HfV4O12 [R3c, #161], elements: metals / HSE / minimum anti-site pair energy -0.27 eV
Nd2SiO5 [C2/c, #15] / r²SCAN (remark: 4f moments left out) / magnetic moment 0.00 μB/atom
CsGe4Nb16Te16 [P4/m, #83] / r²SCAN+rVV10 / formation energy -0.63 eV per atom
FeGa [Pnma, #62], (102)-oriented surface / r²SCAN / vacuum work function 4.36 eV
ordered Ga0.375Al0.625Sb [P-4, #81] / r²SCAN+rVV10 / bulk elastic modulus 57 GPa
zinc-blende GaAs / HSE / magnetic moment 0.00 μB/atom
Lu6Pt14Cu7Be [P-1, #2] / r²SCAN / ρ 16.12 g/cm³ / formation energy ΔEcp relative to the most competing phases 47 meV per atom / atomisation energy per atom 5.72 eV per atom / N(EF) 0.13 per eV per atom
Mg3NiO4 [Cmmm, #65] / r²SCAN+U / formation energy -2.60 eV per atom
Cu2MgZrO4 [P2/m, #10] / r²SCAN / bulk elastic modulus 135 GPa
SrO2 [I4/mmm] / r²SCAN, with faces that a learned potential relaxed and DFT didn't / E_f (5 nm NP, from slabs relaxed by MLIP, not DFT) -2.016 eV per atom
KGaO2 [Pbca, #61], (102)-oriented surface / r²SCAN (remark: perhaps lowered by a distortion) / specific surface energy 0.98 J m⁻²
Sc5Sb3O12 [I-43m, #217] / r²SCAN / ρ 4.88 g/cm³ / atomisation energy per atom 5.90 eV per atom
Sn2GeO6 [P21/c] / HSE / magnetic moment 0.00 μB/atom
Ag2Te [I4132, #214] / r²SCAN+rVV10 / formation energy -0.05 eV per atom; vs observed: Ag2Te (P21/c): formation enthalpy -37.24 kJ/mol
YPtAlO5 [Pbam] / r²SCAN / magnetic moment 0.00 μB/atom
Ba2CaO2I2 [I4/mmm, #139] / r²SCAN / formation energy -2.61 eV per atom